compound & symmetry & case & theory & remark & result \\
\hline
SnAuRuTi & I-4m2 & - & PET-OMAD-S (machine-learned potential) & - & elastic stiffness constant C$_{44}$ 50.20 GPa; ν (Hill average) 0.367; longitudinal wave velocity of the polycrystalline aggregate 4.488 km/s; polycrystalline shear wave velocity 2.059 km/s; θ$_D$^el 273.1 K \\
Al$_3$PAs$_2$ & I-4m2 & -0.8% biaxial strain in the (110) plane & r2SCAN & - & strain along the (110) plane normal 0.760 % \\
SrAs$_2$Se$_4$ & P1 & - & PBEsol & - & volume per atom 28.0 Å^3/atom \\
Ti3Ir2Pt & P4/mmm & - & HSE06 & - & calculated band-gap energy 0.00 eV \\
La2Co2GeSi & P4mm & - & PBEsol & - & magnetic moment 0.11 μ_B/atom \\
Al$_3$InN$_3$Sb & Pm & - & HSE06 & without LO-TO splitting & top zone-centre optical mode 769 cm⁻¹ \\
Ru$_3$Ta & I4/mmm & - & SCAN+rVV10 & - & volume per atom 14.3 Å^3/atom \\
CuTi$_3$ & Pm-3n & on the lattice of Ti3Au & r2SCAN & - & density of states N(E) averaged over approximately E$_F$ ± 0.2 eV 1.198 states/eV per atom \\